First-principles data

We ran DFT (r2SCAN) on an O vacancy near the interface of HfO2 on Ga-terminated GaAs(001) (2.3 Å into the amorphous HfO2 from interface 2, the lower cation-terminated (001) face of GaAs against HfO2, at a site bonded to 3 Hf) (remark: one site in one model; shallow levels aren't counted; the defect moves or rebonds away from this site; a lower structure may be missing) and found that its stable charge state q for E_F anywhere in the GaAs band gap is 2 e. When an O vacancy in the interfacial region between Al2O3 and the As-terminated GaAs(001) substrate (depth 5.9 Å into a-Al2O3 above interface 1, the upper GaAs(001) face with As termination, bonded to 3 Al) is calculated with hybrid DFT (HSE06) (remark: one site in one model; shallow levels aren't counted), the stable charge state q for E_F anywhere in the GaAs band gap is 0.00 e.